{"formula": "CsCl-type burnt lime", "case": "at 4 GPa", "xc": "DFT (r2SCAN)", "m_e* [m_e]": 0.60, "experiment": "CaO (phase not stated) at ambient pressure: electron mass = 0.5 m_e (700 K, Hall mobility)"}
{"formula": "PbZrP2O8", "sg": "C2/m", "case": "with the lattice vectors of BaZrP2O8", "xc": "rSCAN", "remark": "doubtful", "hole eff. mass (directional harmonic avg.) [m_e]": 3.131}
{"formula": "BeCuSn2As4", "sg": "I-4", "xc": "DFT (r2SCAN)", "theoretical density [g/cm^3]": 5.499, "average nearest-neighbor distance [Å]": 2.375, "lattice parameter a [Å]": 5.640, "unit cell dimension c [Å]": 11.57, "mean distance d_avg of the 4 nearest atoms from the Cu site [Å]": 2.363}
{"formula": "HfZr2Ru4Ge2Si2", "sg": "Immm", "xc": "DFT (r2SCAN)", "E_f [eV/atom]": -0.77}
{"formula": "ordered Ba0.25Ca0.75S", "sg": "Cmmm", "xc": "DFT (PBEsol)", "hole eff. mass (directional harmonic avg.) [m_e]": 0.506}
{"formula": "Sc2CrNi9", "sg": "P4/mmm", "case": "with the lattice vectors of Sc2CrPt9", "xc": "DFT (PBEsol)", "density of states within about 0.4 eV of the Fermi energy [states/eV per atom]": 1.359, "spin polarization around the Fermi energy [%]": 37.23, "maximum atom-resolved spin moment [Bohr magnetons]": 2.348}
{"formula": "K5H4F", "sg": "R-3m", "xc": "WC", "calculated lowest direct bandgap [eV]": 3.543}
{"formula": "ZnY2GeN4", "sg": "I-42m", "xc": "PET-OMat-S (machine-learned potential)", "E_f [eV/atom]": -0.78}
{"formula": "RbBrCl2", "sg": "R-3m", "case": "+2% (0001) biaxial strain, out-of-plane dimension fixed", "xc": "DFT (r2SCAN)", "m_e* [m_e]": 1.16}
{"formula": "Y2AuZn", "sg": "Fm-3m", "xc": "hybrid DFT (HSE06)", "density of states within about 0.2 eV of the Fermi energy [states/eV per atom]": 0.476, "average electron speed at the Fermi level [10⁵ m/s]": 6.684}
{"formula": "Sn7C", "sg": "Pm", "xc": "DFT (r2SCAN)", "average distance from the Sn site to the atoms in its nearest-neighbour shell [Å]": 2.718}
{"formula": "C12Cl8N4S2", "sg": "C2/m", "case": "at 3 GPa", "xc": "HISS", "calculated electronic band gap [eV]": 1.38}
{"formula": "NaHF2", "sg": "R-3m", "xc": "DFT (PBEsol)", "E_f [eV/atom]": -2.29, "experiment": "formation enthalpy = -920.27 kJ/mol (298 K)"}
{"formula": "Rb5AgAs2", "sg": "R-3m", "xc": "LMBJ", "hole eff. mass (directional harmonic avg.) [m_e]": 1.499}
{"formula": "VPtS4", "sg": "P-3m1", "xc": "r²SCAN+rVV10", "volume per atom [Å³ per atom]": 18.5}
{"formula": "V4SeTe7", "sg": "P3m1", "xc": "r²SCAN+rVV10", "theoretical density [g/cm^3]": 6.373, "average nearest-neighbor distance [Å]": 2.677, "lattice parameter a [Å]": 3.583, "unit cell dimension c [Å]": 27.55, "mean distance d_avg of the 6 nearest atoms from the V site [Å]": 2.686}
{"formula": "Al4CN2Se", "sg": "I-42m", "xc": "MS2", "calculated lowest direct bandgap [eV]": 0.709}
{"formula": "TiTcNiAl", "sg": "F-43m", "case": "on the lattice of TiTcPtAl", "xc": "hybrid DFT (HSE06)", "maximum atom-resolved spin moment [Bohr magnetons]": 0.000}
{"formula": "Ca2IrAlO6", "sg": "C2/m", "xc": "MACE-MPA-0 (machine-learned potential)", "lowest Γ-point phonon frequency excluding acoustic modes (imaginary reported as negative) [cm-1]": 86.43}
{"formula": "Mo6C5", "sg": "C2/m", "xc": "DFT (PBEsol)", "calculated electronic band gap [eV]": 0.00}
{"formula": "Ba2CoZnO2S2", "sg": "P3m1", "xc": "BEEF-vdW", "maximum atom-resolved spin moment [Bohr magnetons]": 2.386, "median of the energy distribution of optical transitions [eV]": 5.338}
{"formula": "Sn4FeAl2O", "sg": "P-3m1", "xc": "hybrid DFT (HSE06)", "density of states within about 0.2 eV of the Fermi energy [states/eV per atom]": 0.351, "spin polarization around the Fermi energy [%]": -6.95, "maximum atom-resolved spin moment [Bohr magnetons]": 2.755}
{"formula": "SrMgSn2Se4", "sg": "Cmmm", "xc": "DFT (r2SCAN)", "theoretical density [g/cm^3]": 5.229, "average nearest-neighbor distance [Å]": 2.910}
{"formula": "MgGa2GeO6", "sg": "R-3", "xc": "DFT (r2SCAN)", "volume per atom [Å³ per atom]": 10.4}